wurtzite ZnSe (P63mc) by DFT-r2SCAN => square root of the c-axis mean-square displacement (MSD) of Zn at 298 K 0.111 Å, u_rms,⊥c(Zn, 298 K) 0.112 Å, square root of the c-axis mean-square displacement (MSD) of Se at 298 K 0.093 Å, u_rms,⊥c(Se, 298 K) 0.097 Å
Ga3AlO6 (P-1) by DFT-r2SCAN => √⟨u_a²⟩ of O at 298 K 0.066 Å, RMS atomic displacement (O, b axis, 298 K) 0.071 Å, square root of the c-axis mean-square displacement (MSD) of O at 298 K 0.071 Å
CdAlSbS (R3m) by r2SCAN+rVV10 => square root of the c-axis mean-square displacement (MSD) of S at 298 K 0.101 Å, u_rms,⊥c(S, 298 K) 0.114 Å
GdYScSbO7 (Imma, no. 74) by DFT-r2SCAN => √⟨u_a²⟩ of Gd at 298 K 0.084 Å, RMS atomic displacement (Gd, b axis, 298 K) 0.067 Å, square root of the c-axis mean-square displacement (MSD) of Gd at 298 K 0.075 Å, √⟨u_a²⟩ of Y at 298 K 0.072 Å, RMS atomic displacement (Y, b axis, 298 K) 0.083 Å, square root of the c-axis mean-square displacement (MSD) of Y at 298 K 0.085 Å
NaNbSe2 (P6_3/mmc, no. 194) by DFT-r2SCAN => square root of the c-axis mean-square displacement (MSD) of Na at 298 K 0.108 Å, u_rms,⊥c(Na, 298 K) 0.121 Å, square root of the c-axis mean-square displacement (MSD) of Nb at 298 K 0.066 Å, u_rms,⊥c(Nb, 298 K) 0.071 Å, square root of the c-axis mean-square displacement (MSD) of Se at 298 K 0.072 Å, u_rms,⊥c(Se, 298 K) 0.079 Å
Y4GeO8 (Pnma, no. 62) by DFT-r2SCAN => √⟨u_a²⟩ of Y at 298 K 0.075 Å, RMS atomic displacement (Y, b axis, 298 K) 0.064 Å, square root of the c-axis mean-square displacement (MSD) of Y at 298 K 0.065 Å, √⟨u_a²⟩ of Ge at 298 K 0.071 Å, RMS atomic displacement (Ge, b axis, 298 K) 0.064 Å, square root of the c-axis mean-square displacement (MSD) of Ge at 298 K 0.060 Å
usovite-type Ba2CaCuCr2F14 by r2SCAN+U => √⟨u_a²⟩ of Cu at 298 K 0.097 Å, RMS atomic displacement (Cu, b axis, 298 K) 0.089 Å, square root of the c-axis mean-square displacement (MSD) of Cu at 298 K 0.082 Å, √⟨u_a²⟩ of Cr at 298 K 0.083 Å, RMS atomic displacement (Cr, b axis, 298 K) 0.078 Å, square root of the c-axis mean-square displacement (MSD) of Cr at 298 K 0.082 Å
NaMg2(SO3)2(OH)·H2O (P-1, no. 2) by r2SCAN+rVV10 => √⟨u_a²⟩ of O at 298 K 0.100 Å, RMS atomic displacement (O, b axis, 298 K) 0.120 Å, square root of the c-axis mean-square displacement (MSD) of O at 298 K 0.112 Å
La3NiGaS7 (P63) by DFT-r2SCAN => square root of the c-axis mean-square displacement (MSD) of La at 298 K 0.103 Å, u_rms,⊥c(La, 298 K) 0.090 Å, square root of the c-axis mean-square displacement (MSD) of Ni at 298 K 0.102 Å, u_rms,⊥c(Ni, 298 K) 0.096 Å, square root of the c-axis mean-square displacement (MSD) of Ga at 298 K 0.082 Å, u_rms,⊥c(Ga, 298 K) 0.099 Å
La3Ge6N11 (P4bm, no. 100) by DFT-r2SCAN => square root of the c-axis mean-square displacement (MSD) of La at 298 K 0.087 Å, u_rms,⊥c(La, 298 K) 0.069 Å, square root of the c-axis mean-square displacement (MSD) of Ge at 298 K 0.058 Å, u_rms,⊥c(Ge, 298 K) 0.060 Å, square root of the c-axis mean-square displacement (MSD) of N at 298 K 0.078 Å, u_rms,⊥c(N, 298 K) 0.089 Å
tantalum phosphide (TaP) (I4_1md, no. 109) by DFT-r2SCAN => square root of the c-axis mean-square displacement (MSD) of Ta at 298 K 0.049 Å, u_rms,⊥c(Ta, 298 K) 0.048 Å, square root of the c-axis mean-square displacement (MSD) of P at 298 K 0.057 Å, u_rms,⊥c(P, 298 K) 0.056 Å
orthorhombic silver indium sulfide by DFT-r2SCAN => √⟨u_a²⟩ of Ag at 298 K 0.187 Å, RMS atomic displacement (Ag, b axis, 298 K) 0.185 Å, square root of the c-axis mean-square displacement (MSD) of Ag at 298 K 0.180 Å, √⟨u_a²⟩ of In at 298 K 0.123 Å, RMS atomic displacement (In, b axis, 298 K) 0.124 Å, square root of the c-axis mean-square displacement (MSD) of In at 298 K 0.124 Å
Cs3NaPb4 (Cmcm, no. 63) by DFT-r2SCAN => √⟨u_a²⟩ of Pb at 298 K 0.195 Å, RMS atomic displacement (Pb, b axis, 298 K) 0.186 Å, square root of the c-axis mean-square displacement (MSD) of Pb at 298 K 0.177 Å
NaC6O2Br4 (P21/c) by r2SCAN+rVV10 => √⟨u_a²⟩ of O at 298 K 0.104 Å, RMS atomic displacement (O, b axis, 298 K) 0.170 Å, square root of the c-axis mean-square displacement (MSD) of O at 298 K 0.174 Å, √⟨u_a²⟩ of Br at 298 K 0.162 Å, RMS atomic displacement (Br, b axis, 298 K) 0.155 Å, square root of the c-axis mean-square displacement (MSD) of Br at 298 K 0.155 Å
Ca4BiSbO (I4mm, no. 107) by r2SCAN+rVV10 => square root of the c-axis mean-square displacement (MSD) of Ca at 298 K 0.109 Å, u_rms,⊥c(Ca, 298 K) 0.097 Å, square root of the c-axis mean-square displacement (MSD) of Bi at 298 K 0.085 Å, u_rms,⊥c(Bi, 298 K) 0.094 Å, square root of the c-axis mean-square displacement (MSD) of Sb at 298 K 0.089 Å, u_rms,⊥c(Sb, 298 K) 0.092 Å
Cu2V2O7 (P-1) by DFT-r2SCAN => √⟨u_a²⟩ of Cu at 298 K 0.088 Å, RMS atomic displacement (Cu, b axis, 298 K) 0.102 Å, square root of the c-axis mean-square displacement (MSD) of Cu at 298 K 0.097 Å, √⟨u_a²⟩ of V at 298 K 0.079 Å, RMS atomic displacement (V, b axis, 298 K) 0.080 Å, square root of the c-axis mean-square displacement (MSD) of V at 298 K 0.078 Å